PBEsol gives FeGe2 in Fmmm (-1% biaxial strain in the (110) plane) an energy relative to the unstrained cell of 3.043 meV/atom and a mean in-plane stress, positive in tension of -3.519 GPa.
PBE gives Ga2AlP3 in Imm2, no. 44 ([001]–[100] shear strain: +6.75%) an energy relative to the unstrained cell of 18.63 meV/atom and a shear stress of 4.229 GPa.
LDA predicts that ordered SnSe0.4Te0.6 in R-3m, no. 166 (uniaxial strain ε = +1.2% along [0001]) has an energy relative to the unstrained cell of 0.559 meV/atom and a uniaxial stress, positive in tension of 0.518 GPa.
PBEsol predicts that ordered PbZr0.5Ti0.5O3 in Pmm2, no. 25 (under uniaxial strain of -4.5% in the [010] direction, other dimensions fixed) has an energy relative to the unstrained cell of 23.69 meV/atom and a uniaxial stress, positive in tension of -12.37 GPa.
PET-MAD-S 1.6 (machine-learned potential) predicts that rock-salt HfC in Fm-3m (+1.12% shear strain between [001] and [110]) has an energy relative to the unstrained cell of 0.741 meV/atom and a shear stress of 1.735 GPa.
PET-OMat-S (machine-learned potential) predicts that Co3Cu2 in P3m1, no. 156 (+2% (0001) biaxial strain, out-of-plane dimension fixed) has an energy relative to the unstrained cell of 10.96 meV/atom and a mean in-plane stress, positive in tension of 7.524 GPa.
PBEsol predicts that MgPbBi2 in P4/mmm (-2.4% biaxial strain in the (001) plane) (remark: doubtful) has an energy relative to the unstrained cell of 6.691 meV/atom.
SevenNet-l3i5 (machine-learned potential) gives Sr3Ir2O7 in Ccce, no. 68 (uniaxial strain ε = -2% along [100]) an energy relative to the unstrained cell of 1.822 meV/atom and a uniaxial stress, positive in tension of -2.123 GPa.
GFN1-xTB (tight binding) gives MnP-type NiSi in Pnma (+2.4% uniaxial strain along [001], other dimensions held) (remark: doubtful: it relaxed to a cell whose proportions differ from the given one's by over 8%) an energy relative to the unstrained cell of 3.474 meV/atom and a uniaxial stress, positive in tension of 2.634 GPa.
EAM (force field) gives CuAl2-type Zr2Ni (-1.6% (001) biaxial strain) an energy relative to the unstrained cell of 4.459 meV/atom and a mean in-plane stress, positive in tension of -2.573 GPa.
bond-order (force field) predicts that Cd3SeTe2 in C2, no. 5 (+3% (001) biaxial strain) (remark: doubtful: it relaxed to a cell whose proportions differ from the given one's by over 8%) has an energy relative to the unstrained cell of 6.253 meV/atom and a mean in-plane stress, positive in tension of 1.168 GPa.
PET-OMAD-S (machine-learned potential) gives CsCl-type ZrRu (+2.4% (001) biaxial strain, out-of-plane dimension fixed) an energy relative to the unstrained cell of 25.72 meV/atom and a mean in-plane stress, positive in tension of 9.764 GPa.